Calculated properties

ωB97M-V//PBE0-D3(BJ) run on gas-phase reaction SiHCl3 + NH3 → SiHCl2(NH2) + HCl finished: reaction enthalpy at 298 K = 21.8 kJ/mol, Gibbs energy of reaction at 298 K and 1 bar = 18 kJ/mol, Gibbs energy of reaction at 500 K and 1 bar = 14 kJ/mol, Gibbs energy of reaction at 700 K and 1 bar = 10 kJ/mol
r²SCAN run on Mo2N [I41/amd, #141], unsupported (100) film with a thickness of 0.43 nm, made, 2-layer slab at 300 K, current in the [010] direction (remark: not checked against measurements) finished: ballistic conductance per width (Fermi level shifted by -0.2 eV) = 5.46 G₀/nm, ballistic conductance per width (Fermi level shifted by -0.1 eV) = 6.63 G₀/nm, ballistic conductance per width (Fermi level shifted by +0.1 eV) = 6.07 G₀/nm, ballistic conductance per width (Fermi level shifted by +0.2 eV) = 4.95 G₀/nm
r²SCAN run on a-InGaZnO (In:Ga:Zn = 10:1:1), O atom (bonded to 2 In and 1 Ga; 3.20 Å from the defect) at interstitial H (charge +1; as a hydroxyl; nearest metals In at 2.6 Å, In at 2.6 Å, In at 3.0 Å, In at 3.1 Å and In at 3.2 Å) (remark: not checked against measurements; a learned potential made the glass; includes a lasting rearrangement of the glass; without the cell's charged background, about 0.2 eV higher per unit of positive charge; with the core hole its sign may differ) finished: initial-state O 1s binding-energy shift (relative to its element's mean in the defect-free film) = -0.04 eV, initial-state O 1s binding-energy shift (relative to the same atom without the defect) = -0.04 eV
r²SCAN run on W [Im-3m, #229], free-standing [111] NW (diameter 0.61 nm), 5 atoms per unit cell (remark: another spin state competes) finished: density of states at the Fermi level = 1.11 states/(eV atom)
RPBE//rev-vdW-DF2 run on C6H6* → cyclo[CCHCHCHCHCH]* + H* on the Ir(211) surface (remark: not checked against measurements) finished: reaction energy (each species adsorbed separately) = 0.48 eV
r²SCAN+rVV10 run on (0001) slab of Al0.67Sc0.33N in the wurtzite structure between the SrO faces of shorted SrNbO3(001) electrodes, 8 cation planes thick, ordered alloy with zigzag chains of the rarer cation, cubic perovskite SrNbO3 strained to fit the film, abrupt single-domain model, at the interface that the polarization points away from (remark: not checked against measurements; an electrode reconstructed) finished: distance from the film's outermost cations to the electrode's first plane = 2.92 Å, buckling of the electrode's first plane = 0.60 Å, Bader charge of the nearer half of the electrode = 2.77 e/nm², mean Bader charge of the film's outermost N = -2.15 e, greatest height of the film's N beyond its outermost cations = 0.73 Å
LAK on r²SCAN geometries run on 4H-SiC:Sn (P63mc, 0.781% of Si sites, [Sn] = 3.8×10²⁰ cm⁻³), ordered array of neutral impurities on hexagonal (h) sites, 4 nearest-neighbor C, pure host's r2SCAN lattice, local symmetry 3m, spin-orbit coupling neglected (remark: not checked against measurements; another form is close in energy, and other methods may prefer it) finished: band velocity relative to the undoped band's (corrected for the array's band folding, conduction band, at the level that one electron per dopant would reach) = 0.99, spectral weight kept by the unfolded band (conduction band, at the level that one electron per dopant would reach) = 99 %, share of the band on Sn (conduction band, at the level that one electron per dopant would reach) = 0.6 %, share of the band on the replaced atom before doping (conduction band, at the level that one electron per dopant would reach) = 0.6 %
r²SCAN run on a-In-Ga-O (cation ratio In:Ga = 1:5), O vacancy (charge +1; the missing O was bonded to 1 In and 2 Ga; nearest metals Ga at 1.7 Å, In at 1.9 Å, Ga at 2.3 Å, Ga at 3.2 Å and Ga at 3.4 Å) (remark: not checked against measurements; a learned potential made the glass; this form is never the stable one in HSE06) finished: standard deviation of the whole ESR pattern from In, Ga and H hyperfine splittings = 133.3 mT, standard deviation of the whole ESR pattern from In, Ga and H hyperfine splittings (without the nucleus that adds most) = 58.2 mT, participation ratio of the spin (as a share of a cell of about 180 atoms) = 0.044
ωB97M-V/SMD//B3LYP-D4 run on the aqueous cleavage of the Ti-N bond of Ti(NH2)3-NHTi(NH2)3 (a cluster model of a nitrogen-rich nitride of Ti) by F⁻, 3 further explicit waters, etchant at 1 mol/L, a path on which the metal first binds the new group (remark: this method missed its lab check; no saddle was found, so a constrained structure stands in for it; includes the metal's uptake of water; the metal may hold too few waters; forms with a further bridge, which can be much lower, were left out) finished: Gibbs energy of the second transition state relative to the separated reactants (Ti-N breaks, 25 °C) = -265.4 kJ/mol
r²SCAN+rVV10 run on a-SiO2 with a surface OH coverage of 4.1 per nm², bis(ethylcyclopentadienyl)ruthenium adsorbed on a full inhibitor layer of pivalic acid (bound by tBuCOOH + OH* → C5H9O2* + H2O; 2.8 per nm²), 1.45 nm² supercell (remark: not checked against measurements; one patch of a glass that a learned potential made; the slab has a lower form) finished: molecular adsorption energy (negative if bound) = -0.66 eV
HSE06 on r²SCAN+rVV10 geometries run on perovskite SrTiO3 with 1 Mg and 2 Nb both substituting for Ti per 4 formula units, most stable configuration found, fully relaxed cell, P1 symmetry (remark: not checked against measurements) finished: calculated band gap = 3.31 eV
rev-vdW-DF2 run on reaction Ru(tmm)(CO)3* → Ru(CH2C(CH)CH2)(CO)3* + H* on Ru(10-11), tmm: trimethylenemethane (remark: this method puts whole depositions too far uphill) finished: reaction energy (each species adsorbed separately) = -0.74 eV
HSE run on wurtzite ZnO [P63mc, #186], vacancy-Sn pair (V_Zn–Sn_Zn), charge +1, spin 1/2, about C1 symmetry, nucleus: Zn with 4 O at 1.94 to 2.00 Å, 2.0 Å from the atom with the most spin (remark: the isotropic part lacks core polarization) finished: isotropic ⁶⁷Zn hyperfine coupling a = -20.0 MHz, axial ⁶⁷Zn hyperfine coupling b (A∥ = a + 2b) = -1.90 MHz
r²SCAN run on interstitial N2 in amorphous In-Ga-O (In:Ga = 1:2), adjacent to a void, where the charge 0 state is an N2 molecule with no metal bound to either N, Fermi energy at the conduction band edge, relative to gaseous N2 (remark: a learned potential made the glass; not checked against measurements; without dispersion; one site in one model) finished: formation energy (charge 0) = 1.17 eV
ωB97M-V/SMD//B3LYP-D4 run on the aqueous cleavage of the Si-Ge bond of Si(SiH3)2(OH)-GeH3 (a cluster model of SiGe) by F⁻, 3 further explicit waters, etchant at 1 mol/L, associative path (remark: this method missed its lab check; the change with temperature is unreliable; rough, as its top isn't a saddle; a lower path may exist; ωB97M-V's barriers for Ge and SiGe are far above those from measured etch rates) finished: Gibbs energy barrier at 80 °C (largest rise from the reactants or any minimum reached first) = 65.1 kJ/mol, log10 of the Eyring rate per bond in s⁻¹ (80 °C, 1 mol/L of etchant) = 3.2
scalar-relativistic CCSD(T) run on F–As pair (neutral atoms, isolated), head-on approach along the lowest potential curve found, at the stated c.m. energy (remark: not checked against measurements) finished: distance of closest approach (at 1000 eV) = 0.4193 Å
transition-state theory on HSE06-D3(BJ)//r²SCAN+rVV10 run on a-Al2O3 with a surface OH coverage of 7.2 per nm², reaction O-H* + MoCl5 → O-MoCl4* + HCl at a full inhibitor layer of methanesulfonic acid (bound by MeSO3H + OH* → CH3SO3* + H2O; 3.6 per nm²), surface cell area 1.11 nm², p = 10 Pa (remark: not checked against measurements; a surface atom is drawn up, over an unknown barrier; an unconfirmed saddle; one patch of a glass that a learned potential made; other bonds change too; the slab has a lower form; with estimated vibrations) finished: log10 of the rate constant of the reaction from the adsorbed state in s⁻¹ (400 °C) = -2.2
HSE06 ΔSCF on r²SCAN geometries run on monoclinic HfO2 [P21/c, #14], F-Si pair (F_i–Si_Hf), charge -1, atom: O with 1 Si at 1.60 Å and 2 Hf at 2.11 to 2.21 Å, 1.6 Å from the defect (remark: such values missed their lab check) finished: core-level O 1s binding-energy shift (relative to the same site in the perfect crystal) = 1.38 eV, core-level O 1s binding-energy shift (relative to the mean over O's sites in the perfect crystal) = 1.12 eV
r²SCAN+rVV10 run on OSG network (SiCOH) of composition Si30C10O55H30 with a third as many CH3 groups as silicon atoms, reaction Si-CH3 + HF → Si-F + CH4 of one molecule with one Si-CH3 bond, lowest among the bonds of this kind examined (remark: barely checked against measurements; the glass is a bond-switching model; probably about 0.2 eV too low, to judge by coupled cluster on molecules) finished: transition-state energy (relative to the free gas and the empty glass) = 1.22 eV
r²SCAN+rVV10 run on GaMe3 adsorbed on β-Si3N4(0001) with 6.0 F and 6.0 NH per nm², undissociated, 0.67 molecules/nm² finished: net Bader charge on the adsorbate = 0.02 e, vacuum level shift on adsorption = 0.11 eV
r²SCAN+rVV10 run on Cl adsorbed on clean Ge(100)-p(2×2) with tilted dimers, 4.7 atoms/nm², 1.28 nm² surface cell finished: number of broken back bonds in the cell = 0.0
r²SCAN+rVV10 run on Si0.5Ge0.5(100)-(2×1), with one H on each dimer atom, etch step (*Si)2Si(OH)2 + H2O(g) → (*Si)Si(OH)3 + *SiH (H2O breaking the Si-Si back bond; once the site has reacted with 1 H2O), at the Si that starts bonded to O at 1.64, O at 1.65, Si at 2.36 and Si at 2.36 Å, whose 2.36 Å bond breaks, 1.22 nm² cell (remark: one random arrangement of the alloy; so low a frequency is only rough) finished: lower bound on the transition state's imaginary frequency = 87 cm-1
PBEsol + non-self-consistent spin-orbit coupling on rescaled r²SCAN geometries run on Nb [Im-3m, #229], unsupported (110) film with a thickness of 2.35 nm, made, 10-layer slab finished: density of states at the Fermi level = 1.41 states/(eV atom)
HSE06 on r²SCAN geometries run on CdTe [F-43m, #216], substitutional Sb on the Te site at the (111) intrinsic stacking fault, charge state -1 (remark: not checked against measurements) finished: segregation energy (on the site nearest the fault plane, negative if bound, from the side of the polar fault on which the guest's energy is lower) = 0.020 eV, segregation energy (on the lowest site near the fault, negative if bound, from the side of the polar fault on which the guest's energy is lower) = 0.005 eV